intermediate of the gas-phase ligand exchange TiCpCl3 + Al(CH3)3 → Ti(CH3)CpCl2 + Al(CH3)2Cl, in the singlet state, with the new bonds and those yet to be cleaved
functional: ωB97X-D3(BJ)
titanium–chlorine distance for the bond that the reaction cleaves: 2.52 Å
Ti-Cl MBO (bond broken on reaction): 0.61
aluminum–carbon distance for the bond that the reaction cleaves: 2.10 Å
Al-C MBO (bond broken on reaction): 0.54
Ti–C separation for the bond created by the reaction: 2.37 Å
Mayer bond index of the Ti-C bond that the reaction creates: 0.66